Q: What does hybrid DFT (HSE06) give for the point defect Zn_Si in 4H-silicon carbide (4H polytype, charge 0, spin 1, on the hexagonal site of Si, about Cs symmetry, nucleus: C with 3 Si at 1.85 to 1.87 Å and 1 Zn at 2.12 Å, with the most spin)?
A: The A(¹³C) principal value (smallest in magnitude) is 0.01 MHz, the ¹³C hyperfine tensor eigenvalue with the second-largest absolute value is 2.22 MHz, the principal ¹³C hyperfine coupling constant of largest magnitude is 61.7 MHz and the core-polarization contribution to the ¹³C isotropic hyperfine coupling constant is -24.3 MHz.